Computed values

According to OFR2, a neutral Al vacancy (V_Al) (next to 1 As and 3 Sb) in AlGa2AsSb2 [Pm] (24-atom host supercell, chemical potentials taken from the elemental phases) (remark: doubtful: it includes the strain energy of another functional's geometry) has a formation energy of 2.47 eV. At the r2SCAN level, the neutral Sc self-interstitial (Sc_i) in Al3GaSc12 [P4/mmm] (32-atom host supercell, chemical potentials taken from the elemental phases) shows a formation energy of 3.30 eV. According to rMS-RPBEl, a neutral Ni vacancy (V_Ni) in Ni4PtHf [F-43m] (24-atom host supercell, chemical potentials taken from the elemental phases) (remark: doubtful: it includes the strain energy of another functional's geometry) has a formation energy of 1.62 eV. At the LDA level, a neutral Ta vacancy (V_Ta) in AlIrTaLi [F-43m] (32-atom host supercell, chemical potentials taken from the elemental phases) (remark: doubtful: it includes the strain energy of another functional's geometry) shows a formation energy of 3.00 eV. At the PBEsol level, a neutral Zr vacancy (V_Zr) in Al2InZr [I-4m2] (36-atom host supercell, chemical potentials taken from the elemental phases) shows a formation energy of 2.85 eV. At the rVV10 level, a neutral interstitial C atom (C_i) in CuNiSr2As2 [P-6m2] (24-atom host supercell, chemical potentials taken from the elemental phases) (remark: doubtful: it includes the strain energy of another functional's geometry) shows a formation energy of 2.77 eV. According to r2SCAN+SOC, a neutral Ta vacancy (Vac_Ta) in VNb4TaN6 [R3] (48-atom host supercell, chemical potentials taken from the elemental phases) has a formation energy of 2.61 eV. At the r2SCAN level, a neutral Zr vacancy (V_Zr) in Zr2CuSb3 [P-4m2] (24-atom host supercell, chemical potentials taken from the elemental phases) shows a formation energy of 3.18 eV. At the PBEsol level, a neutral In vacancy (V_In) (site 3 of 3) in Ga5In3Sb8 [P3m1] (48-atom host supercell, chemical potentials taken from the elemental phases) shows a formation energy of 1.60 eV. At the HSE06 level, a neutral O vacancy (site 2 of 3) in Lu2TiO5 [C2/c] (32-atom cell, from the pure elements) (remark: doubtful: it includes the strain energy of another functional's geometry) shows a formation energy of 6.35 eV. According to r2SCAN, a neutral Nb-on-vanadium antisite (Nb_V) in VNbC [C2/m] (36-atom host supercell, chemical potentials taken from the elemental phases) has a formation energy of -0.18 eV. At the SevenNet-l3i5 (machine-learned potential) level, a neutral Ca vacancy (V_Ca) in ZnCaGe [P63/mmc] (24-atom host supercell, chemical potentials taken from the elemental phases) shows a formation energy of 2.62 eV. According to HSE06, a neutral Zn vacancy (V_Zn) in ZnZr2Y [P4mm] (32-atom host supercell, chemical potentials taken from the elemental phases) (remark: doubtful: it includes the strain energy of another functional's geometry) has a formation energy of 1.48 eV. According to PET-OMat-S (machine-learned potential), a neutral Ta vacancy (V_Ta) (next to 1 C and 2 N) in Ta4CN [C2/m] (36-atom host supercell, chemical potentials taken from the elemental phases) has a formation energy of 2.94 eV. At the HSE06 level, a neutral V-on-Se antisite (7-fold site) in V4SbSe8 [I-4m2] (26-atom cell, from the pure elements) (remark: doubtful: it includes the strain energy of another functional's geometry) shows a formation energy of 0.51 eV. According to PET-OMat-S (machine-learned potential), a neutral N vacancy (next to 6 Nb) in Nb3MoN4 [P-6m2] (32-atom cell, from the pure elements) has a formation energy of 1.90 eV. According to SevenNet-0+D3(BJ) (machine-learned potential), a neutral N vacancy (V_N) (next to 1 In, 3 Sc and 2 Y) in InSc2YN4 [C2/m] (32-atom host supercell, chemical potentials taken from the elemental phases) has a formation energy of 3.65 eV. According to HSE06+D3(BJ), a neutral Sb vacancy (site 2 of 4) in Bi2Sb4Se3Te6 [P3m1] (45-atom cell, from the pure elements) (remark: doubtful: it includes the strain energy of another functional's geometry) has a formation energy of 2.46 eV. According to r2SCAN+rVV10, a neutral N vacancy (next to 1 Ge and 3 Si) in Sn2GeSi3N8 [R3m] (28-atom cell, from the pure elements) has a formation energy of 3.61 eV. At the HSE06 level, a neutral Ir-on-Ti antisite (Ir_Ti) in NiIr9Ti2 [P4/mmm] (48-atom host supercell, chemical potentials taken from the elemental phases) (remark: doubtful: it includes the strain energy of another functional's geometry) shows a formation energy of 3.33 eV. According to HSE06, a neutral Cu-on-Nb antisite (Cu_Nb) in Cu2Nb [P63/mmc] (36-atom supercell, Cu-rich conditions) (remark: doubtful: it includes the strain energy of another functional's geometry) has a formation energy of 0.04 eV. According to HSE06, a neutral O vacancy (V_O) (site 1 of 3) in ZnMg5O6 [P-3m1] (48-atom host supercell, chemical potentials taken from the elemental phases) (remark: doubtful: it includes the strain energy of another functional's geometry) has a formation energy of 6.97 eV. According to SevenNet-0 (machine-learned potential), a neutral Ca vacancy (V_Ca) in RhMg4Ca [Pmma] (48-atom host supercell, chemical potentials taken from the elemental phases) has a formation energy of 1.68 eV. According to r2SCAN+D3(BJ)-ATM, a neutral Ta vacancy (V_Ta) (8-fold site) in WTa8 [I4/mmm] (27-atom supercell, W-rich conditions) has a formation energy of 3.26 eV.